[r²SCAN+rVV10] a-Si0.36Al0.35Ti0.22P0.07O1.86 (remark: a learned potential made the glass): site-averaged Al Born charge = 2.90 e, site-averaged O Born charge = -1.82 e, site-averaged P Born charge = 3.72 e, site-averaged Si Born charge = 3.38 e, site-averaged Ti Born charge = 4.06 e
[r²SCAN+rVV10] a-Ge0.31Si0.22Te0.3Se0.17 (remark: a learned potential made the glass): site-averaged Ge Born charge = 1.26 e, site-averaged Se Born charge = -1.77 e, site-averaged Si Born charge = 1.45 e, site-averaged Te Born charge = -1.37 e
[r²SCAN+rVV10] a-SiYAlOxNy (Si:Y:Al = 63:25:12, O:N = 77:23) (remark: a learned potential made the glass): site-averaged Al Born charge = 2.78 e, site-averaged N Born charge = -2.24 e, site-averaged O Born charge = -1.94 e, site-averaged Si Born charge = 3.20 e, site-averaged Y Born charge = 3.69 e
[r²SCAN+rVV10] a-Zr0.81Ta0.19O2.095 (remark: a learned potential made the glass): site-averaged O Born charge = -2.59 e, site-averaged Ta Born charge = 6.05 e, site-averaged Zr Born charge = 5.25 e
[r²SCAN+rVV10] a-SiZrOxNy (Si:Zr = 91:9, O:N = 50:50) (remark: a learned potential made the glass): site-averaged N Born charge = -2.28 e, site-averaged O Born charge = -1.92 e, site-averaged Si Born charge = 3.26 e, site-averaged Zr Born charge = 4.39 e
[r²SCAN+rVV10] a-Ge0.2Si0.14Sb0.2Te0.46 (remark: a learned potential made the glass): site-averaged Ge Born charge = 1.55 e, site-averaged Sb Born charge = 1.39 e, site-averaged Si Born charge = 1.31 e, site-averaged Te Born charge = -1.69 e
[r²SCAN+rVV10] a-Al0.56Si0.44O1.72 (remark: a learned potential made the glass): site-averaged Al Born charge = 2.74 e, site-averaged O Born charge = -1.71 e, site-averaged Si Born charge = 3.20 e
[r²SCAN+rVV10] a-Hf0.46Al0.38Si0.16O1.81 (remark: a learned potential made the glass): site-averaged Al Born charge = 2.94 e, site-averaged Hf Born charge = 4.70 e, site-averaged O Born charge = -2.12 e, site-averaged Si Born charge = 3.38 e
[r²SCAN+rVV10] a-Si0.09As0.44Sb0.17Se0.3 (remark: a learned potential made the glass): site-averaged As Born charge = -0.01 e, site-averaged Sb Born charge = 1.91 e, site-averaged Se Born charge = -1.72 e, site-averaged Si Born charge = 2.27 e
[r²SCAN+rVV10] a-Zn0.56Sn0.24Ga0.2O1.34 (remark: a learned potential made the glass): site-averaged Ga Born charge = 2.92 e, site-averaged O Born charge = -2.04 e, site-averaged Sn Born charge = 3.91 e, site-averaged Zn Born charge = 2.15 e
[r²SCAN+rVV10] a-Sn0.42In0.37Zn0.21O1.6 (remark: a learned potential made the glass): site-averaged In Born charge = 3.32 e, site-averaged O Born charge = -2.10 e, site-averaged Sn Born charge = 4.01 e, site-averaged Zn Born charge = 2.19 e
[r²SCAN+rVV10] a-Ge0.15Te0.5S0.35 (remark: a learned potential made the glass; the alloy has partly unmixed): site-averaged Ge Born charge = 2.86 e, site-averaged S Born charge = -1.67 e, site-averaged Te Born charge = 0.32 e
[r²SCAN+rVV10] a-In0.73Si0.27O1.635 (remark: a learned potential made the glass): site-averaged In Born charge = 3.26 e, site-averaged O Born charge = -1.99 e, site-averaged Si Born charge = 3.25 e
[r²SCAN+rVV10] a-Si0.81Zr0.19O2 (remark: a learned potential made the glass): site-averaged O Born charge = -1.76 e, site-averaged Si Born charge = 3.36 e, site-averaged Zr Born charge = 4.23 e
[r²SCAN+rVV10] amorphous Ta78Y22 oxide (remark: a learned potential made the glass): site-averaged O Born charge = -2.47 e, site-averaged Ta Born charge = 6.03 e, site-averaged Y Born charge = 4.14 e
[r²SCAN+rVV10] amorphous Sn80Ge20 oxide (remark: a learned potential made the glass): site-averaged Ge Born charge = 3.64 e, site-averaged O Born charge = -2.03 e, site-averaged Sn Born charge = 4.18 e